Computed values

We ran MACE-MPA-0 (machine-learned potential) on InSc2N3 in P-3m1 (remark: without LO-TO splitting) and found that its maximum zone-center phonon frequency (no LO-TO splitting) is 575 1/cm.

When ZrIr in Pm-3m is calculated with BLYP (remark: doubtful: the cell is unstable against strain in DFT), the bulk modulus K is 179 GPa.

When Ba<sub>8</sub>P<sub>4</sub>OH<sub>2</sub> in I4/mmm is calculated with PBEsol (remark: doubtful), the volume per atom is 28.5 Å3/atom.

When HfTa<sub>2</sub>Nb<sub>2</sub>N<sub>5</sub> in I4mm ((001) in-plane biaxial strain of +0.8%) is calculated with PBEsol (remark: doubtful), the near-Fermi-level density of states (DOS, window half-width ≈ 0.2 eV) is 0.374 states/eV per atom and the elastic strain energy is 3.394 meV atom⁻¹.

We ran HSE06@PBE on In<sub>2</sub>GaAl<sub>2</sub>Sb<sub>5</sub> in Cm and found that its computed E<sub>gap</sub> is 1.00 eV.

When Ba<sub>2</sub>PbNbO<sub>6</sub> in P4/mmm is calculated with MACE-MPA-0 (machine-learned potential), the bulk modulus K is 113 GPa.

We ran PBE on In2PAs in P3m1 and found that its lowest ω<sub>opt</sub>(Γ) (< 0 if imaginary) is 36.13 1/cm.

We ran PBE+D3(BJ) on GeSSe in P3m1 and found that its bulk modulus K is 39 GPa.